DFT results

| compound | case | theory | result |
|---|---|---|---|
| [Pb(HO₂)₃]⁻(aq) | distorted trigonal pyramidal, singlet, ligand bound by 3 O, protonated at O ×3; ligand, in any protonation state: peroxide | ωB97M-V/SMD//B3LYP-D4 with no outer waters | Wiberg bond order from Pb to the ligand's O 0.42 |
| aqueous [Pb(H3SiO4)(H2O)3]⁺ | distorted seesaw, singlet, ligand bound by 1 O, protonated at O ×3; ligand, in any protonation state: silicate | ωB97M-V/SMD//B3LYP-D4 with no outer waters | Wiberg bond order from Pb to the ligand's O 0.49; lowest Wiberg bond order from Pb to water 0.20; highest Wiberg bond order from Pb to water 0.26 |